DFT results

crystal & space group & case & theory & remark & lowest thermodynamically stable charge state [e] \\
\hline
ordered Ga$_{0.25}$Al$_{0.75}$P & P-43m & Fe at an interstitial site, an ordered alloy & r2SCAN with HSE06 band edges & a lower state may be missing & 0.00 \\
ordered Ga$_{0.125}$Al$_{0.875}$N & Cm & Re substitutional on Ga, an ordered alloy & DD-RSH-CAM & a charge may not be stable & -2 \\